sulvanite copper niobium sulfide in P-43m / derived from the RPA on formation and cohesion (on r2SCAN's orbitals) / RPA formation energy per S atom: -1.35 eV
Cu2BeSnS4 in I-42m / derived from the RPA on formation and cohesion (on r2SCAN's orbitals) / RPA formation energy per S atom: -1.31 eV